Simulation summary

bixbyite diindium trioxide, Li substitutional on In, charge -1, spin 1/2, on the In site with 6 O at a mean 2.19 Å, about C1 symmetry, nucleus: In with 6 O at 2.11 to 2.20 Å, 2.17 Å from the atom with the most spin by HSE06 (remark: this charge is never the stable one; the isotropic part lacks core polarization) => principal ¹¹⁵In hyperfine value (smallest in size) -106 MHz, principal ¹¹⁵In hyperfine value (middle in size) -109 MHz, principal ¹¹⁵In hyperfine value (largest in size) -117 MHz
indium gallium zinc oxide (P2/m), Ga monovacancy, Ga and Zn ordered in rows, charge -2, spin 1/2, about Cs symmetry, nucleus: In with 6 O at 2.09 to 2.25 Å, 4.81 Å from the atom with the most spin, mean of 2 alike by HSE06 (remark: this charge is never the stable one; a lower, rearranged state exists; the state is in doubt; the isotropic part lacks core polarization) => principal ¹¹⁵In hyperfine value (smallest in size) -9.02 MHz, principal ¹¹⁵In hyperfine value (middle in size) -10.0 MHz, principal ¹¹⁵In hyperfine value (largest in size) -10.1 MHz